Computed values

compound	symmetry	case	method	E_vac − E_CBM [eV]
(010)-oriented GeSiN2O surface	Cc, monoclinic	5.7-Å-thick slab	HSE06@PBE	3.98
MoSeTe	P-3m1	sheet, 2 layers	revTPSS	3.57
zinc-blende SnC	F-43m	(110) surface, 8.9 Å film, hydrogen-capped	r²SCAN	2.60
(11-20)-oriented SnSi2Ge3 surface	P3m1, trigonal	4.1 Å slab, dangling bonds saturated with H	DFT-LDA	3.12